First-principles data

Q: What does RPBE//r2SCAN+rVV10 give for the etch step *NbO + *Cl → NbOCl(g) (the Nb is an adatom, and takes Cl from the terrace) on Nb(110) with its terrace covered by 4.9 Cl per nm² (1.23 nm² cell) (remark: not checked against measurements; its electronic state is in doubt)?
A: The reaction energy (to the adsorbed products, before desorption) is -0.08 eV.